Task: estimate the vdW-DF3-opt1 result for SiSeS [I212121] (remark: doubtful: it includes the strain energy of another functional's geometry).
Answer: energy of mixing from SiS2 and SiSe2 in the I-42d structure 6.760 meV/atom

Task: estimate the LAK result for Si2SeS3 [C2] (remark: doubtful: it includes the strain energy of another functional's geometry).
Answer: energy of mixing from SiS2 and SiSe2 in the I-42d structure 6.808 meV/atom

Q: What does LAK give for Si$_{2}$Se$_{3}$S [#5] (remark: doubtful: it includes the strain energy of another functional's geometry)?
A: The energy of mixing from SiS2 and SiSe2 in the I-42d structure is 6.596 meV/atom.